Computed values

crystal, space group, case, method, remark, result
Ba4InNbO8, Cmmm, holes, HSE06 + SOC, -, Seebeck coefficient at 900 K (doping 1e+18 per cm³) 837 μV/K; Seebeck coefficient at 900 K (doping 1e+19 per cm³) 639 μV/K; Seebeck coefficient at 900 K (doping 1e+20 per cm³) 442 μV/K; Seebeck coefficient at 900 K (doping 1e+21 per cm³) 252 μV/K
alpha-LiNbWO6, -, electrons, r²SCAN + SOC, -, Seebeck coefficient at 900 K (doping 1e+18 per cm³) -844 μV/K; Seebeck coefficient at 900 K (doping 1e+19 per cm³) -645 μV/K; Seebeck coefficient at 900 K (doping 1e+20 per cm³) -447 μV/K; Seebeck coefficient at 900 K (doping 1e+21 per cm³) -249 μV/K
chalcopyrite MgSiN2, -, electrons, HSE06 + SOC, -, Seebeck coefficient at 900 K (doping 1e+18 per cm³) -522 μV/K; Seebeck coefficient at 900 K (doping 1e+19 per cm³) -326 μV/K; Seebeck coefficient at 900 K (doping 1e+20 per cm³) -145 μV/K
Y2ZrO5, No. 62, electrons, HSE06 + SOC, -, Seebeck coefficient at 900 K (doping 1e+18 per cm³) -602 μV/K; Seebeck coefficient at 900 K (doping 1e+19 per cm³) -404 μV/K; Seebeck coefficient at 900 K (doping 1e+20 per cm³) -214 μV/K; Seebeck coefficient at 900 K (doping 1e+21 per cm³) -70 μV/K
MgZrN2, No. 141, holes, HSE06 + SOC, -, Seebeck coefficient at 900 K (doping 1e+18 per cm³) 693 μV/K; Seebeck coefficient at 900 K (doping 1e+19 per cm³) 495 μV/K; Seebeck coefficient at 900 K (doping 1e+20 per cm³) 302 μV/K; Seebeck coefficient at 900 K (doping 1e+21 per cm³) 141 μV/K
CaCdPb, No. 189, holes, r²SCAN + SOC, "The undoped crystal's own electrons and holes change the coefficient by 10 μV/K or more up to 10²⁰ per cm³ at 300 K, up to 10²¹ at 600 K and up to 10²¹ at 900 K, and the second set's often at heavier doping and lower temperature too. Those values, of which some even have their sign reversed, hang on the overlap, and on giving electrons and holes the same relaxation time. r2SCAN can close a real gap. HSE06 gives these bands no gap", Seebeck coefficient at 900 K (doping 1e+18 per cm³) -59 μV/K; Seebeck coefficient at 900 K (doping 1e+19 per cm³) -59 μV/K; Seebeck coefficient at 900 K (doping 1e+20 per cm³) -60 μV/K; Seebeck coefficient at 900 K (doping 1e+21 per cm³) -27 μV/K
AgAuO2, No. 14, electrons, r²SCAN + SOC, "The undoped crystal's own electrons and holes change the coefficient by 10 μV/K or more up to 10¹⁹ per cm³ at 900 K, and the second set's often at heavier doping and lower temperature too. Those values hang on the gap, and on giving electrons and holes the same relaxation time. r2SCAN usually makes a gap too narrow. HSE06 gives these bands a gap of 1.85 eV", Seebeck coefficient at 900 K (doping 1e+18 per cm³) -329 μV/K; Seebeck coefficient at 900 K (doping 1e+19 per cm³) -479 μV/K; Seebeck coefficient at 900 K (doping 1e+20 per cm³) -302 μV/K; Seebeck coefficient at 900 K (doping 1e+21 per cm³) -121 μV/K
Sn6SiO8, No. 186, electrons, HSE06 + SOC, -, Seebeck coefficient at 900 K (doping 1e+18 per cm³) -646 μV/K; Seebeck coefficient at 900 K (doping 1e+19 per cm³) -448 μV/K; Seebeck coefficient at 900 K (doping 1e+20 per cm³) -253 μV/K; Seebeck coefficient at 900 K (doping 1e+21 per cm³) -69 μV/K
monoclinic AlNbO4, No. 12, electrons, HSE06 + SOC, -, Seebeck coefficient at 900 K (doping 1e+18 per cm³) -749 μV/K; Seebeck coefficient at 900 K (doping 1e+19 per cm³) -551 μV/K; Seebeck coefficient at 900 K (doping 1e+20 per cm³) -354 μV/K; Seebeck coefficient at 900 K (doping 1e+21 per cm³) -166 μV/K
R-Nb2O5, -, holes, r²SCAN + SOC, -, Seebeck coefficient at 900 K (doping 1e+18 per cm³) 828 μV/K; Seebeck coefficient at 900 K (doping 1e+19 per cm³) 630 μV/K; Seebeck coefficient at 900 K (doping 1e+20 per cm³) 432 μV/K; Seebeck coefficient at 900 K (doping 1e+21 per cm³) 240 μV/K
MgGaAlTe2Se2, P1, electrons, r²SCAN + SOC, -, Seebeck coefficient at 900 K (doping 1e+18 per cm³) -607 μV/K; Seebeck coefficient at 900 K (doping 1e+19 per cm³) -412 μV/K; Seebeck coefficient at 900 K (doping 1e+20 per cm³) -234 μV/K; Seebeck coefficient at 900 K (doping 1e+21 per cm³) -101 μV/K
InTe, No. 160, electrons, r²SCAN + SOC, "The undoped crystal's own electrons and holes change the coefficient by 10 μV/K or more up to 10¹⁸ per cm³ at 900 K, and the second set's often at heavier doping and lower temperature too. Those values hang on the gap, and on giving electrons and holes the same relaxation time. r2SCAN usually makes a gap too narrow. HSE06 gives these bands a gap of 0.90 eV", Seebeck coefficient at 900 K (doping 1e+18 per cm³) -292 μV/K; Seebeck coefficient at 900 K (doping 1e+19 per cm³) -396 μV/K; Seebeck coefficient at 900 K (doping 1e+20 per cm³) -216 μV/K; Seebeck coefficient at 900 K (doping 1e+21 per cm³) -85 μV/K
ordered Mg0.5Cd0.5Te0.5Se0.5, No. 160, electrons, HSE06 + SOC, -, Seebeck coefficient at 900 K (doping 1e+18 per cm³) -410 μV/K; Seebeck coefficient at 900 K (doping 1e+19 per cm³) -220 μV/K; Seebeck coefficient at 900 K (doping 1e+20 per cm³) -80 μV/K
ordered BaTe0.5Se1.5, No. 71, holes, HSE06 + SOC, -, Seebeck coefficient at 900 K (doping 1e+18 per cm³) -8 μV/K; Seebeck coefficient at 900 K (doping 1e+19 per cm³) -8 μV/K; Seebeck coefficient at 900 K (doping 1e+20 per cm³) -10 μV/K; Seebeck coefficient at 900 K (doping 1e+21 per cm³) -42 μV/K
Sr2VN3, No. 15, holes, r²SCAN + SOC, -, Seebeck coefficient at 900 K (doping 1e+18 per cm³) 757 μV/K; Seebeck coefficient at 900 K (doping 1e+19 per cm³) 559 μV/K; Seebeck coefficient at 900 K (doping 1e+20 per cm³) 361 μV/K; Seebeck coefficient at 900 K (doping 1e+21 per cm³) 170 μV/K
BaZnB2O5, No. 5, holes, HSE06 + SOC, -, Seebeck coefficient at 900 K (doping 1e+18 per cm³) 817 μV/K; Seebeck coefficient at 900 K (doping 1e+19 per cm³) 618 μV/K; Seebeck coefficient at 900 K (doping 1e+20 per cm³) 420 μV/K; Seebeck coefficient at 900 K (doping 1e+21 per cm³) 220 μV/K
wurtz-stannite Cu2CdSiS4, -, holes, r²SCAN + SOC, -, Seebeck coefficient at 900 K (doping 1e+18 per cm³) 758 μV/K; Seebeck coefficient at 900 K (doping 1e+19 per cm³) 561 μV/K; Seebeck coefficient at 900 K (doping 1e+20 per cm³) 366 μV/K; Seebeck coefficient at 900 K (doping 1e+21 per cm³) 188 μV/K
ilmenite ZnSnO3, -, holes, r²SCAN + SOC, -, Seebeck coefficient at 900 K (doping 1e+18 per cm³) 900 μV/K; Seebeck coefficient at 900 K (doping 1e+19 per cm³) 701 μV/K; Seebeck coefficient at 900 K (doping 1e+20 per cm³) 503 μV/K; Seebeck coefficient at 900 K (doping 1e+21 per cm³) 305 μV/K
ordered GaAs0.875P0.125, No. 216, electrons, HSE06 + SOC, -, Seebeck coefficient at 900 K (doping 1e+18 per cm³) -425 μV/K; Seebeck coefficient at 900 K (doping 1e+19 per cm³) -271 μV/K; Seebeck coefficient at 900 K (doping 1e+20 per cm³) -197 μV/K
yavapaiite-type BaTi(PO4)2, -, electrons, HSE06 + SOC, -, Seebeck coefficient at 900 K (doping 1e+18 per cm³) -792 μV/K; Seebeck coefficient at 900 K (doping 1e+19 per cm³) -594 μV/K; Seebeck coefficient at 900 K (doping 1e+20 per cm³) -395 μV/K; Seebeck coefficient at 900 K (doping 1e+21 per cm³) -194 μV/K
Ba3SrZn2W2O12, R3m, holes, r²SCAN + SOC, -, Seebeck coefficient at 900 K (doping 1e+18 per cm³) 829 μV/K; Seebeck coefficient at 900 K (doping 1e+19 per cm³) 631 μV/K; Seebeck coefficient at 900 K (doping 1e+20 per cm³) 433 μV/K; Seebeck coefficient at 900 K (doping 1e+21 per cm³) 236 μV/K
La3CuSnSe7, No. 173, holes, HSE06 + SOC, -, Seebeck coefficient at 900 K (doping 1e+18 per cm³) 660 μV/K; Seebeck coefficient at 900 K (doping 1e+19 per cm³) 462 μV/K; Seebeck coefficient at 900 K (doping 1e+20 per cm³) 266 μV/K; Seebeck coefficient at 900 K (doping 1e+21 per cm³) 88 μV/K
Sr3Ga3Ge2SbO14, P321, electrons, r²SCAN + SOC, -, Seebeck coefficient at 900 K (doping 1e+18 per cm³) -517 μV/K; Seebeck coefficient at 900 K (doping 1e+19 per cm³) -321 μV/K; Seebeck coefficient at 900 K (doping 1e+20 per cm³) -143 μV/K
Bi14Mo5O36, No. 5, electrons, HSE06, -, Seebeck coefficient at 900 K (doping 1e+18 per cm³) -716 μV/K; Seebeck coefficient at 900 K (doping 1e+19 per cm³) -517 μV/K; Seebeck coefficient at 900 K (doping 1e+20 per cm³) -319 μV/K; Seebeck coefficient at 900 K (doping 1e+21 per cm³) -117 μV/K